Calculated properties

- Ni₂B (I4/mcm): PBE near-Fermi-level density of states (DOS, window half-width ≈ 0.2 eV) 0.635 states/eV per atom
- ordered Ta₀.₅Nb₀.₅Mo (Cmm2): PBEsol near-Fermi-level density of states (DOS, window half-width ≈ 0.2 eV) 0.655 states/eV per atom, average v_F 6.151 10⁵ m/s, G_Hill 84.89 GPa, E_Hill 227.2 GPa, ħω_p (directional average) 7.354 eV, ρ_0λ averaged over transport directions 7.211 10⁻¹⁶ Ω m²
- Zr2TaC2N (P-3m1): r2SCAN near-Fermi-level density of states (DOS, window half-width ≈ 0.2 eV) 0.260 states/eV per atom
- B1 HfN, -3.6% biaxial strain in the (110) plane, other dimensions held: PBE near-Fermi-level density of states (DOS, window half-width ≈ 0.2 eV) 0.275 states/eV per atom, average v_F 11.47 10⁵ m/s, energy relative to the unstrained structure 65.91 meV/atom, average in-plane stress (σ_xx + σ_yy)/2 (tensile > 0) -27.72 GPa